Co at the coincidence interface of Mo(110) with β-Si3N4(0001), one solute atom per 1.05 nm², matched at 15:2 surface cells, rotated by 19.5°, Si3N4 strained by 3.6% and 1.5% by PBEsol (remark: not checked against measurements; an idealized interface, with no sites tried inside the Si3N4) → minimum segregation energy over all sites, relative to a substitutional site in bulk Mo (negative if bound) -1.60 eV
bcc Mo Σ5 (210)[001] symmetrical tilt grain boundary with Pd impurity, X_Mo substitutional at the GB, distance to GB plane 1.5 Å, one X atom per 0.89 nm² by r²SCAN (remark: this method missed its lab check) → solute segregation energy, referenced to a substitutional site in bulk Mo (negative values favour segregation) -1.00 eV
Ta at the coincidence-site interface joining Mo(001) to TiN(001), one impurity atom per 0.79 nm², near-coincidence match of 8:9 surface cells, in-plane rotation 45°, misfit accommodated by straining TiN -0.7% and -0.7% by PBEsol (remark: not checked against measurements; an idealized interface, with no sites tried inside the TiN) → minimum segregation energy over all sites, relative to a substitutional site in bulk Mo (negative if bound) -0.39 eV
tungsten at the coincidence boundary joining the (110) planes of molybdenum and body-centred cubic tantalum, area per solute 0.63 nm², surface cell ratio 9:8, relative rotation 19.5°, residual Ta strain 1.1% / 1.1% by r²SCAN (remark: not checked against measurements; an idealized interface, with no sites tried inside the Ta; an atom of the conductor has entered the other material) → minimum segregation energy over all sites, relative to a substitutional site in bulk Mo (negative if bound) 0.00 eV